Calculated properties

Q: What does r2SCAN+rVV10 give for a (103)-oriented HfGeSe3 surface (Pnma)?
A: The surface energy γ is 0.2 J m-2.

Task: estimate the DFT-r2SCAN result for a (21-30) slab of lutetium copper oxide LuCuO2 (P63/mmc).
Answer: surface energy γ 1.1 J m-2

Q: What does r2SCAN+rVV10 give for a (11-3)-oriented Na2PrAsSeS3 surface (P21)?
A: The surface energy γ is 0.4 J m-2.

Q: What does r2SCAN+rVV10 give for the (11-24) surface of AcZnIn (P63mc)?
A: The surface energy γ is 1.1 J m-2.